Task: estimate the TPSS result for ordered Sn0.25Ge0.75O2 in R-3, #148 (remark: doubtful: it includes the strain energy of another functional's geometry).
Answer: ΔHf -1.56 eV/atom

Q: What does GGA-PBE give for HfGeTi2O8 in P422?
A: The ΔHf is -2.57 eV/atom.

Q: What does PET-OMat-S (machine-learned potential) give for Co3Pd in P-3m1, #164 (+3% strain along [0001], no Poisson relaxation)?
A: The strain energy per atom is 9.887 meV per atom and the applied uniaxial stress (σ > 0 for tension) is 8.389 GPa.

Task: estimate the GFN1-xTB (tight binding) result for WTiSSe3 in P3m1 (-3% biaxial strain in the (0001) plane).
Answer: strain energy per atom 16.56 meV per atom and direction-averaged in-plane stress σip (positive for tension) -5.165 GPa